Within SevenNet-l3i5 (machine-learned potential), Nb8C5 (space group R-3m) is found to have an elastic constant C44 of 79.90 GPa, a Poisson's ratio (Hill average) of 0.302, a longitudinal speed of sound in a polycrystal of 6.330 km/s, a transverse speed of sound in a polycrystal of 3.371 km/s and an elastic Debye temperature of 469.4 K.
Co2PtO4 (space group Imma) was studied in PBE (remark: not the ground state), where its magnetic moment equals 0.8 μB/atom.
Within r²SCAN+SOC, In2AlSb3 (space group P-3m1) is found to have a volume of 27 Å³/atom.
half-Heusler TiNiGe (space group F-43m) was studied in SevenNet-0+D3(BJ) (machine-learned potential) (remark: without LO-TO splitting), where its highest zone-center phonon equals 232 cm-1.